First-principles data

| compound | system | functional | remark | result |
|---|---|---|---|---|
| CsCl-type IrAl(110) / 4 atomic planes of rock-salt TiN(001) / CsCl-type IrAl(110) junction | films in order from the bottom, supercell of 7/10/7 surface cells, strained ≤ 0.6% to match, close-packed rows of each film at 9° then 9° to those of the film below | r2SCAN | an idealized interface | interlayer spacing (between the lower IrAl and the TiN) 2.56 Å; shortest Al-N distance (between the lower IrAl and the TiN) 2.17 Å; shortest Al-Ti distance (between the lower IrAl and the TiN) 2.89 Å; shortest Ir-N distance (between the lower IrAl and the TiN) 2.28 Å; shortest Ir-Ti distance (between the lower IrAl and the TiN) 2.45 Å |
| the Si-terminated fluorite CoSi2(111) / 7 atomic planes of N-terminated rock-salt TaN(111) / Si-terminated fluorite CoSi2(111) junction | listed from the bottom up, matched at 9:13:9 surface cells, strained by up to 0.4%, each crystal's close-packed rows turned from the last one's by 14° then 14°, the two leads aligned | r2SCAN | an idealized interface; a layer is distorted or partly rebuilt | interlayer spacing (between the TaN and the upper CoSi2) 2.66 Å; shortest N-Si distance (between the TaN and the upper CoSi2) 2.04 Å; shortest N-Co distance (between the TaN and the upper CoSi2) 3.37 Å; shortest Ta-Si distance (between the TaN and the upper CoSi2) 2.51 Å |
| fcc Ir(111) / Rh2Si-terminated MnP-type RhSi(101) junction | layers bottom-up, 12:3 surface cells, max. strain 1.8%, close-packed directions parallel | r2SCAN | an idealized interface | interlayer spacing (between the lower Ir and the upper RhSi) 2.19 Å |